Computed values

titanium aluminide (P4/mmm), freestanding 1.16-nm-thick (111)-oriented thin film, indices of the four-atom cell, 5 atomic layers
functional: r2SCAN
remark: magnetic here, unlike the bulk, perhaps spuriously
Fermi-level DOS per atom: 0.481 states/(eV atom)

hydrolysis of the Si–O bond in SiF3-OZr(OH)3 (zirconium silicate cluster model) by water in aqueous solution, 3 further explicit waters, in pure water, associative path
functional: PBE0-D3(BJ)/SMD//B3LYP-D4
remark: this method missed its lab check; the metal has fewer neighbors than in many solids, so may react far more easily than its film; the metal may hold too few waters; forms with a further bridge, which can be much lower, were left out
ΔG‡(25 °C, largest rise from reactants or any earlier minimum): 48.5 kJ mol⁻¹
log10 of the pseudo-first-order Eyring rate constant per bond in s⁻¹ at 25 °C in pure water: 4.3

the reaction Ru(EtCp)* + H* → Ru* + EtCpH* on Al/Ru-terminated RuAl(110), EtCpH: 1-ethylcyclopentadiene
functional: rev-vdW-DF2
remark: DFT didn't follow the whole path
Ru–C distance in the transition state, breaking bond: 2.29 Å
forming C-H bond distance at the TS: 1.41 Å
ν_imag of the transition state (magnitude, slab frozen): 729 1/cm
net QTAIM charge on the adsorbate in the transition state: -0.93 e
ZPE(TS) − ZPE(reactant state): -0.08 eV

TiSi2O6 (amorphous), one NH3 molecule
functional: transition-state theory on rev-vdW-DF2 on r2SCAN+rVV10 geometries
remark: not checked against measurements; a learned potential made the glass; may hold only below about 10^-7 Pa; uncertain by an order of magnitude or more; a real film may be far more permeable; in some cells one of the path's saddles is unconfirmed, so the barrier may be too low, or a lower path may be missing, or counted from a lower form of the glass
log10 of the permeation coefficient in mol/(m·s·Pa) (low-pressure limit, 25 °C, median of 5 cells): -25.1

wurtzite aluminum nitride (P6_3mc), Sc–Be defect pair (Sc_Al–Be_Al), charge +1, spin 1, about C1 symmetry, nucleus: Al with 4 N at 1.85 to 1.94 Å, 3.81 Å from the atom with the most spin
functional: DD-PBE0 on HSE06 geometries
²⁷Al nuclear quadrupole coupling constant (NQCC): 8.06 MHz
spin-up minus spin-down electron count in the atom's Voronoi cell: -0.002 electrons

m-HfO2(-111) bearing 2.3 nm⁻² terminal and 2.3 nm⁻² bridging OH, then with F substituted for OH at 4.6 nm⁻², recoil ejection of HfF from the surface, kick along the outward normal to the group HfF as a whole with ligands that it shared with its neighbours, which has 5 Hf-O, 1 Hf-F and 1 F-Hf bonds to the surface and whose Hf lies 1.19 Å below the highest atom, 1.31 nm² cell at 0 K
functional: HSE06 on r2SCAN geometries
remark: not checked against measurements
energy required to fully detach neutral HfF without re-optimisation of either fragment: 22.19 eV

(101)-oriented alpha-cristobalite SiO2 with 4.9 Q3 Si-OH surface sites per nm², band of the umbrella of CH3 bonded to C (mixed with the wag of CH2 bonded to C and N; 8 modes per cell) at the reacting site after the step O-H* + Hf(NEt2)4 → O-Hf(NEt2)3* + HNEt2, 1.6 nm² cell
functional: PBEsol
remark: such values missed their lab check in r2SCAN+rVV10; the product may have lower forms
harmonic vibrational frequency (intensity-weighted average): 1323 1/cm

ZrO2/SiO2/Si(001), O atom (bonded to 2 Si at 1.65 to 1.66 Å with an angle of 142°; 3.0 Å from the defect's centre; 0.1 Å into the Si from the Si/SiO2 interface at the channel's upper face) at interstitial H (charge 0; spin moment 1 μB; 1.3 Å into the amorphous SiO2 from the Si/SiO2 interface at the channel's upper face) in a stack
functional: PBEsol ΔSCF on HSE06 geometries
remark: atoms' shifts narrowly missed their lab check; one small model of the interface; the mean of any spin-split line
O 1s core-level shift relative to the same atom in the defect-free structure: -0.02 eV

a-InGaZnO4 (cooling rate 3 K/ps), H atom (of a hydroxyl; nearest O at 0.980 and 2.13 Å; its O has Ga at 1.91 Å (which has 4 O), Ga at 1.93 Å (4 O)) at interstitial H (charge -1; as a hydroxyl; nearest metals Ga at 2.4 Å, Ga at 2.4 Å, Zn at 2.6 Å, Ga at 3.2 Å and Ga at 3.3 Å)
functional: HSE06 on r2SCAN geometries
remark: such values missed their lab check, which had only other elements; a learned potential made the glass; it may ionize in a larger cell; metals trap two of the electrons, and in HSE06 such forms are almost never as stable as charge +1
²H quadrupole coupling constant C_Q: 0.258 MHz
quadrupolar asymmetry parameter η_Q: 0.10

Os2Al3 (I4/mmm), freestanding 0.67-nm-thick (101)-oriented thin film, 11 atomic layers, both faces Al-terminated and cut 0.59 Å above the next Al layer, 300 K, current along [010]
functional: RPBE on rescaled r2SCAN geometries
remark: not checked against measurements
Sharvin conductance per width G_Sh/W at a Fermi-level offset of -0.2 eV: 4.76 G₀/nm
Sharvin conductance per width G_Sh/W at a Fermi-level offset of -0.1 eV: 6.04 G₀/nm
Sharvin conductance per width G_Sh/W at a Fermi-level offset of +0.1 eV: 4.17 G₀/nm
Sharvin conductance per width G_Sh/W at a Fermi-level offset of +0.2 eV: 3.91 G₀/nm

β-phase Si3N4(0001) with NH2 at 6.0 and NH at 6.0 per nm², following replacement of 4.0 NH2 per nm² with F, one impact of a neutral 25 eV Ar atom, incident along the normal, on a line that passes 1.43 Å from F 0.2 Å below the top and 1.64 Å from H 0.8 Å below the top, slab at 0 K, at the moment of the greatest force on the projectile
functional: r2SCAN+rVV10 on r2SCAN geometries
remark: not checked against measurements; one trajectory, not a mean
potential energy relative to the slab at rest and the projectile at infinity: 11.23 eV

a-Ga-Zn-O (cation ratio Ga:Zn = 1:5), Zn atom (bonded to 4 O at 1.96 to 2.15 Å), defect-free, quenched sample 7
functional: LAK on r2SCAN geometries
remark: such values missed their lab check; a learned potential made the glass
C_Q (e²qQ/h) of ⁶⁷Zn: -15.6 MHz

Ge at the (11-22)[1-100] symmetric tilt grain boundary in hcp Ru, substituting on the most compressed Ru site, one solute atom per 0.95 nm²
functional: r2SCAN
remark: this method missed its lab check
energy change on moving the solute from a substitutional site in bulk Ru to the segregation site: -0.09 eV

reaction Cu(P(CH3)3)(acac)* → Cu(P(CH3)3)* + acac* on Al-terminated θ-CuAl2(001) precovered with 15.9 Al per nm², 1.83 nm² cell, acac: acetylacetonate
functional: harmonic transition-state theory on RPBE//rev-vdW-DF2
remark: an adsorbed state may be short-lived; the saddle has no imaginary mode on a rigid slab; may be too fast, as any rise to the separated fragments isn't counted
log10 of the rate constant of the forward reaction in s⁻¹ at 200 °C: 13.0
log10 of the rate constant of the forward reaction in s⁻¹ at 300 °C: 13.1
log10 of the rate constant of the forward reaction in s⁻¹ at 400 °C: 13.1

amorphous In-Ga oxide (In:Ga = 2:1), Ga atom (bonded to 4 O; 2.38 Å from the defect) at an O vacancy holding two H (charge +2; as one H on metal and a hydroxyl; the missing O was bonded to 4 In; nearest metals In at 2.1 Å, In at 2.2 Å, In at 2.5 Å, In at 2.6 Å and Ga at 3.6 Å)
functional: r2SCAN
remark: such values missed their lab check; a learned potential made the glass
quadrupole interaction constant C_Q of the ⁷¹Ga nucleus: 20.7 MHz
quadrupolar asymmetry parameter η_Q: 0.72

gas-phase abstraction Cu(P(CH3)3)(acac) + CH3 → Cu(CH3C(O)CHC(CH2)O)(P(CH3)3) + CH4, acac: acetylacetonate
functional: transition-state theory with Eckart tunneling on ωB97M-V//ωB97X-D3(BJ)
remark: not checked against measurements
log10 P_rxn (per collision, T = 100 °C, high-pressure limit): -9.1
log10 P_rxn (per collision, T = 200 °C, high-pressure limit): -8.2
log10 P_rxn (per collision, T = 300 °C, high-pressure limit): -7.5
log10 P_rxn (per collision, T = 400 °C, high-pressure limit): -7.0

a-In2O3, O atom (of a hydroxyl; neighbours In at 2.17 Å (which has 6 O), In at 2.21 Å (5 O), In at 2.38 Å (6 O); H at 0.971 Å; 0.97 Å from the defect) at interstitial H (charge +1; as a hydroxyl; nearest metals In at 2.7 Å, In at 2.7 Å, In at 2.7 Å, In at 3.2 Å and In at 3.8 Å), 1 eV broadening, energy scale calibrated to ZnO's measured peak
functional: r2SCAN with a full core hole
remark: such values missed their lab check; a learned potential made the glass; the structure isn't a minimum in HSE06
O K-edge XANES onset energy at σ = 0.25 Mb: 533.64 eV
O K-edge XAS centroid (528–548 eV): 539.28 eV
energy position of peak 1 of 3 in the O K-edge X-ray absorption near-edge structure: 535.7 eV
O K-edge XAS peak position (peak 2 of 3): 539.3 eV
photon energy at the 3rd of 3 O K-edge absorption maxima: 544.4 eV

tetragonal SrTiO3 (I4/mcm), Mn on Ti's site, charge -2, spin 5/2, about Ci symmetry, nucleus: O with 1 Ti at 1.81 Å, 1 Mn at 2.08 Å and 4 Sr at 2.66 to 2.85 Å, 2.08 Å from the atom with the most spin, mean of 6 alike
functional: PBEsol on HSE06 geometries
remark: some of the distortion may be the host's own
a_iso(¹⁷O): -9.56 MHz
anisotropic part b of the ¹⁷O hyperfine interaction (A∥ = a_iso + 2b): -1.05 MHz
spin-up minus spin-down electron count in the atom's Voronoi cell: 0.055 electrons

EtSH adsorbed on bare Ni(100), coverage 1.04 per nm², intact
functional: r2SCAN+rVV10
remark: at best metastable, as a reacted form is lower in r2SCAN+rVV10
minimum S-Ni distance between adsorbate S and surface Ni: 2.13 Å
largest change in d(S–H) from the free to the adsorbed molecule: 0.015 Å
largest change in d(S–C) from the free to the adsorbed molecule: 0.013 Å

a-In–Ga–Zn–O with cation ratio In:Ga:Zn = 2:1:2, hydroxyl's O at interstitial H (charge +1)
functional: r2SCAN ΔSCF
remark: a learned potential made the glass; without the cell's charged background, about 0.2 eV higher per unit of positive charge; some sites aren't minima in HSE06; some sites include a lasting rearrangement of the glass
mean O 1s binding-energy shift of the 4 sites coordinated by 1 In and 1 Zn, referenced to the mean for O in the defect-free film: 1.26 eV
mean O 1s binding-energy shift of the 4 sites coordinated by 1 In and 2 Zn, referenced to the mean for O in the defect-free film: 1.86 eV

F on O's site in amorphous In-Ga-Zn oxide (In:Ga:Zn = 4:1:1), at an O site originally bonded to Zn at 2.02 Å, In at 2.16 Å, In at 2.16 Å, In at 2.39 Å
functional: HISS
remark: a learned potential made the glass; not checked against measurements; one site in one model
Fermi level, counted upwards from the conduction band minimum, at which the ion takes two electrons and parts into a neutral O vacancy and a distant ion (charge +1): 0.56 eV

near-interfacial Al atom occupying one Si site in a stack of SiO2 on the polar planes of 4H-SiC, 0.6 Å into the 4H-SiC from interface 1, the Si face, (0001), of 4H-SiC against SiO2
functional: HSE06
remark: one site in one model; this method missed its lab check
E_t − E_v (0/-1), 4H-SiC: 0.28 eV

substitutional gallium on an tantalum site in a-Ir45Ta55, mean over sites
functional: PBEsol on r2SCAN geometries
remark: not checked against measurements; a learned potential made the glass; only 2 sites gave a value
ΔE_sub, reference: bulk Ga, bulk Ta: -0.15 eV

gas-phase dissociation Mo(CO)5(PMe3)⁻ (in loosely held pieces) → Mo(CO)5⁻ + PMe3
functional: ωB97M-V//ωB97X-D3(BJ)
remark: not checked against measurements
energy of dissociation at 0 K: 0.25 eV

argon at the coincidence-lattice interface between the (111) face of Cu and the (0001) face of Ru, one solute atom per 0.72 nm², matched at 13:12 surface cells, rotated by 16.1°, Ru strained by -2.7% and -2.7%
functional: PBEsol
remark: the same calculation in r2SCAN missed its lab check; an idealized interface, with no sites tried inside the Ru; the conductor would break within itself first
solute-induced change in the work of separation per solute atom in the Rice-Wang model, solute on the Ru side after fracture (negative = embrittling): -5.33 eV

wz-Zn0.67Mg0.33O with Ti and compensating vacancies on 4.17% and 4.17% of the cation lattice sites, respectively, stress-free, one quasi-random Zn28Mg16Ti2O48 cell, lowest unconstrained path found for polarization reversal in 48 formula units
functional: LDA
remark: not checked against measurements
ferroelectric switching barrier: 8.7 meV per formula unit

4H-silicon carbide, F–C defect pair (F_C–C_Si), 4H polytype, charge +2, spin 1/2, on the hexagonal site of Si and the quasi-cubic site of C, about Cs symmetry, nucleus: C with 3 C at 1.56 to 1.57 Å, part of the defect and with the most spin
functional: r2SCAN on HSE06 geometries
spin-up minus spin-down electron count in the atom's Voronoi cell: 0.557 electrons

the aqueous cleavage of the Si-Br bond of Si(SiH3)3-Br (a cluster model of silicon after a halogen's etch) by acid hydrolysis with H3O⁺, 4 further explicit waters, etchant at 1 mol/L, associative path
functional: r2SCAN-D4/SMD//B3LYP-D4
remark: this method missed its lab check; no saddle was found, so a constrained structure stands in for it; probably too high, as the hydronium must stay beside the bond
free energy of the Si–O bond-forming transition state TS1 relative to the isolated reactants at 25 °C: 53.4 kJ mol⁻¹

vacuum-separated Hf0.5Zr0.5O2 (101) slab containing 5 cation planes and constructed from the tetragonal structure (space group P42/nmc), indexed on a 3.6 × 3.6 × 5.2 Å cell, Hf and Zr in alternate planes, with 4 × (O replaced by NH) on each face per 45 Å² cell
functional: r2SCAN on r2SCAN+rVV10 geometries
remark: not checked against measurements; the bare film is only metastable
E_sub per O replaced by NH (referenced to the clean slab, NH3 consumed, H2O formed, negative if favored): 1.077 eV

CoSi2 (Fm-3m), Ar migration by the interstitial mechanism, at rest Ar takes a site of Co and pushes that atom out
functional: r2SCAN
remark: not checked against measurements; the small cell strains the saddle, raising its energy; an unconverged hop may be higher; a lower path may have been missed
activation barrier for 3D migration neglecting zero-point vibrational energy: 3.08 eV
migration energy for three-dimensional diffusion including zero-point energy: 3.07 eV

SiBr3CH3 adsorbed on Si-terminated Mo5Si3(110)
functional: detailed balance with unit sticking on rev-vdW-DF2
remark: this method missed its lab check on binding energies; an adsorbed state has a lower form, perhaps behind a barrier
log10(k_des/s⁻¹) at 200 °C: 12.4
log10(k_des/s⁻¹) at 300 °C: 13.1
log10(k_des/s⁻¹) at 400 °C: 13.5

zinc-blende gallium phosphide (F-43m), substitutional Au on the Ga site, charge +1, spin 3/2, about Td symmetry, nucleus: P with 4 Ga at 2.36 to 2.37 Å, 5.95 Å from the atom with the most spin, mean of 12 alike
functional: r2SCAN on HSE06 geometries
remark: the ground state is unsure; the isotropic part lacks core polarization
³¹P isotropic hyperfine interaction a_iso: 13.5 MHz
dipolar ³¹P hyperfine coupling T (A∥ = A_iso + 2T): 5.21 MHz